{"compound": "amorphous indium-zinc oxide (1:3 In:Zn)", "system": "O atom (bonded to 2 In and 2 Zn; 3.56 Å from the defect) at interstitial H (charge -1; as a hydroxyl; nearest metals Zn at 2.2 Å, Zn at 2.3 Å, Zn at 2.4 Å, Zn at 2.6 Å and In at 2.8 Å)", "method": "LAK on r²SCAN geometries", "remark": "such values missed their lab check; a learned potential made the glass; it may ionize in a larger cell; metals trap two of the electrons, and in HSE06 such forms are almost never as stable as charge +1", "C_Q (e²qQ/h) of ¹⁷O [MHz]": 2.33}
{"compound": "Ru(0001)/β-Si3N4(0001) CSL heterointerface containing N", "system": "solute replacing Ru, d = 0.2 Å from the interface plane, solute density 1/1.58 nm⁻², coincidence cell 25:3, twist 30°, ε(Si3N4) = 2.6%, 2.6%", "method": "r2SCAN", "remark": "not checked against measurements; an idealized interface, with no sites tried inside the Si3N4; the solute relaxes over 1 Å off that site", "segregation energy with respect to the interstitial solute in bulk Ru (negative if bound) [eV]": -0.99}
{"compound": "reaction SnH2(CO)(g) + e⁻ → SnH2(g) + CO⁺(g) + 2e⁻", "method": "r²SCAN-D4//ωB97X-D3(BJ)", "remark": "not checked against measurements", "0 K thermochemical threshold energy [eV]": 14.45}
{"compound": "structure with 4 atomic layers of bcc molybdenum (110) sandwiched between fcc rhodium (111) leads", "system": "layers named in order from the bottom, domain matching 6:5:6 in surface cells, strain within 3%, close-packed rows offset in azimuth by 19° then 19° relative to the preceding layer, one lead twinned relative to the other", "method": "r2SCAN", "remark": "this method missed its lab check; an idealized interface; it has moments that may be an artifact; a lower structure may exist", "work of adhesion between the molybdenum and the upper rhodium [J m⁻²]": 4.88}
{"compound": "wz-AlN with a cation-site Er concentration of 4.17%", "system": "fully relaxed, single Al46Er2N48 SQS", "method": "r2SCAN", "remark": "not checked against measurements", "a-axis lattice constant [Å]": 3.135, "cell length c [Å]": 5.008}
{"compound": "aqueous equilibrium [NbO(OH)4(H2O)]⁻ + H3PO4 ⇌ [NbO(HPO4)(OH)2(H2O)]⁻ + 2 H2O", "system": "ligand, in any protonation state: phosphate", "method": "ωB97M-V/SMD//B3LYP-D4 with 12 explicit outer waters", "remark": "not checked against measurements, and ωB97M-V/SMD's mean absolute error on binding constants is 1.8 log units", "log K_eq at 25 °C": 4.6, "standard Gibbs free energy of reaction at 25 °C [kJ/mol]": -26.4}
{"compound": "neutral Cr atom interacting with a neutral Ba atom in vacuum", "system": "lowest-lying state found, classical elastic scattering, repulsive part of the interaction, vs. relative kinetic energy", "method": "scalar-relativistic r²SCAN", "remark": "not checked against measurements", "diffusion cross-section Q⁽¹⁾ at E = 100 eV [Å²]": 4.44, "diffusion cross-section Q⁽¹⁾ at E = 300 eV [Å²]": 2.78, "diffusion cross-section Q⁽¹⁾ at E = 1000 eV [Å²]": 1.49, "diffusion cross-section Q⁽¹⁾ at E = 3000 eV [Å²]": 0.783}
{"compound": "wurtzite aluminum nitride", "system": "substitutional Pb on the Al site (Pb_{Al}), -1 charge state, 1 × 10²⁰ defects per cm³, excluding scattering by free carriers, isotropic average", "method": "HSE06 (partly with r²SCAN force constants) + T-matrix and Boltzmann transport", "remark": "the same calculation in r2SCAN missed its lab check on dopants that give free carriers; the defect's scattering is probably a little low", "decrease in the lattice contribution to the thermal conductivity at 300 K [%]": 73, "increase in thermal resistivity at 300 K [m K/kW]": 8.0}
{"compound": "amorphous InGaZnO4 cooled from the melt at 3 K/ps", "system": "O atom (bonded to 1 In and 2 Ga; 2.68 Å from the defect) at interstitial H (charge -1; as a hydroxyl; nearest metals Ga at 2.5 Å, Zn at 2.5 Å, In at 2.6 Å, In at 2.6 Å and Zn at 3.3 Å)", "method": "r2SCAN", "remark": "such values missed their lab check; a learned potential made the glass; it may ionize in a larger cell; metals trap two of the electrons, and in HSE06 such forms are almost never as stable as charge +1", "C_Q (e²qQ/h) of ¹⁷O [MHz]": 5.64, "quadrupole asymmetry parameter η": 0.54}
{"compound": "solid SiBr4", "system": "molecular crystal, space group Pa-3, 8 formula units per primitive cell", "method": "rev-vdW-DF2", "remark": "this method missed its lab check on differences between like compounds", "ΔZPVE (solid → vapor) [kJ/mol]": -1.2}
{"compound": "lone copper (Cu) atom on free-standing monolayer h-BN with a six-atom vacancy (one ring) singly H-terminated at each of 6 rim atoms", "method": "HSE06+rVV10 on r²SCAN+rVV10 geometries", "remark": "not checked against measurements", "barrier to cross the sheet from its landing position [eV]": 0.69}
{"compound": "the reaction CH3NH2* → CH3* + NH2* on Al/Rh-terminated RhAl(110)", "method": "r²SCAN+rVV10//rev-vdW-DF2", "remark": "the same calculation in rev-vdW-DF2 missed its lab check", "activation barrier relative to the adsorbed reactant [eV]": 1.96, "apparent activation energy relative to the gas-phase reactant [eV]": 0.81}
{"compound": "monoclinic HfO2", "space_group": "P21/c", "system": "interstitial Hf, charge +3, spin 1/2, about C1 symmetry, nucleus: Hf with 7 O at 2.06 to 2.19 Å, 3.28 Å from the atom with the most spin", "method": "PBEsol on HSE06 geometries", "remark": "hardly checked against measurements for such a metal; the orbital term is left out, and may be large; the isotropic part lacks core polarization", "isotropic component of the ¹⁷⁷Hf hyperfine tensor [MHz]": 7.53, "axial hyperfine constant b of hafnium-177 with A∥ = a + 2b [MHz]": 0.21}
{"compound": "Si vacancy close to the interface of a Si0.75Ge0.25 epilayer pseudomorphically strained to Si(001)", "system": "3.4 Å into the Si0.75Ge0.25 from interface 1, site bonded to 4 Si", "method": "HISS", "remark": "one site in one model; one charge is only metastable; the same calculation in HSE06 missed its lab check", "energy of the +2/+1 transition level relative to the valence-band edge of Si0.75Ge0.25 [eV]": -0.17}
{"compound": "diamond cubic silicon", "system": "Te-vacancy complex (Te_{Si}–Va_{Si}), charge -1, spin 1/2, about Cs symmetry, nucleus: Si with 4 Si at 2.36 to 2.41 Å, 2.41 Å from the atom with the most spin, mean of 2 alike", "method": "DD-PBE0 on HSE06 geometries", "remark": "the isotropic part lacks core polarization", "A_iso(²⁹Si) [MHz]": -37.2, "²⁹Si anisotropic HFCC A_aniso (A∥ = A_iso + 2A_aniso) [MHz]": -5.37}
{"compound": "reaction TiCpCl2* → TiCpCl* + Cl* on Si-terminated C49-TiSi2(021) (axes a < c < b)", "method": "optB88-vdW//rev-vdW-DF2", "remark": "this method puts whole depositions too far uphill; the surface itself rearranges", "ΔE_r (each adsorbed species calculated separately) [eV]": -0.02}
{"compound": "the reaction PF* → F* + P* on Mo(110)", "method": "harmonic transition-state theory on RPBE//rev-vdW-DF2", "log10 of the forward rate coefficient in s⁻¹ at 200 °C": 6.5, "log10 of the forward rate coefficient in s⁻¹ at 300 °C": 7.6, "log10 of the forward rate coefficient in s⁻¹ at 400 °C": 8.3, "log10 of the reverse rate constant in s⁻¹ at 300 °C, per site at unit coverages": 0.1}
{"compound": "β-Si3N4(0001) surface terminated with 6.0 NH2 and 6.0 NH per nm²", "system": "band of the bend of NH bonded to two Si (the higher in wavenumber of 2 such; one mode per cell) at the reacting site before the step N-H* + Hf(NMe2)4 → N-Hf(NMe2)3* + HNMe2, slab model with a cell area of 1.5 nm²", "method": "r²SCAN+rVV10", "remark": "not checked against measurements", "infrared band strength per cell for out-of-plane polarisation [km/mol]": 14}
{"compound": "amorphous mixed oxide of indium, gallium and zinc in the atomic proportions 5:1:6", "system": "O atom (bonded to 3 In and 1 Zn; 3.61 Å from the defect) at interstitial H (charge -1; as H on metal; nearest metals Zn at 1.7 Å, Zn at 1.7 Å, Zn at 1.8 Å, In at 2.9 Å and Zn at 3.3 Å)", "method": "r2SCAN", "remark": "not checked against measurements; a learned potential made the glass; usually not the lowest form at this charge; includes a lasting rearrangement of the glass; without the cell's charged background, about 0.2 eV higher per unit of positive charge; with the core hole its sign may differ", "O 1s XPS binding energy shift (initial-state approximation) referenced to the mean of all O sites in the defect-free film [eV]": -0.02, "initial-state O 1s core-level shift (CLS) from the same atom's binding energy in the pristine structure [eV]": -0.36}
{"compound": "4H-silicon carbide", "space_group": "P63mc", "system": "substitutional Zn on the Si site (Zn_{Si}), 4H, Si(h) site, neutral charge state, 2 unpaired electrons, defect concentration 1×10²⁰ cm⁻³", "method": "PBEsol (partly with r²SCAN force constants) + T-matrix and Boltzmann transport", "remark": "the same calculation in r2SCAN missed its lab check; leaves out scattering by the defect's spin or reorientation; rough, as its electronic state depends on the k-points; sensitive to a small gap between the defect's levels", "lattice thermal conductivity perpendicular to the c axis at 300 K [W/m·K]": 170, "lattice contribution to the thermal conductivity in the c direction at 300 K [W/m·K]": 157}
{"compound": "O interstitial in 3:1:2 (In:Ga:Zn) amorphous In-Ga-Zn oxide", "system": "at a site where it rests at charge 0 as a peroxide ion, with O bonded to Ga at 1.92 Å, Zn at 1.98 Å, and O bonded to Ga at 2.02 Å, Ga at 2.09 Å, Fermi level at the conduction band minimum, against ½O2", "method": "HSE06 (relaxed in HSE06)", "remark": "a learned potential made the glass; not checked against measurements, and a related check on crystals missed; one site in one model", "energy required to form the defect in charge state 0 [eV]": 0.84, "energy required to form the defect in charge state -1 [eV]": 0.88, "energy required to form the defect in charge state -2 [eV]": -0.41}
{"compound": "*SiH2N(CH3)2 → *N(CH3)2 + *SiH2 on the Si-terminated (111) facet of NiSi2", "method": "RPBE//rev-vdW-DF2", "remark": "not checked against measurements", "ΔE_r (each adsorbed species calculated separately) [eV]": -0.12}
{"compound": "the gas-phase reaction RuOF3 → RuOF2 + F", "method": "a collision-limit estimate on ωB97M(2)//PBE0-D3(BJ) with Lindemann falloff", "remark": "not checked against measurements; a ground state's spin is unsure", "lg(k_upper / s⁻¹) at 300 °C, 100 Pa of N2": -10.9}
{"compound": "Si2N2O (disilicon dinitride oxide)", "space_group": "Cmc21", "system": "N antisite on the O site (N_{O}), charge q = +1, electron spin 1, symmetry ≈ Cs", "method": "DD-PBE0 on HSE06 geometries", "remark": "such values missed their lab check; HSE06, which gave the structure, may spread the hole too far; not corrected for spin contamination", "spin-spin contribution to the zero-field splitting D [MHz]": 42143, "magnitude of the spin-spin contribution to the fine-structure parameter E [MHz]": 177}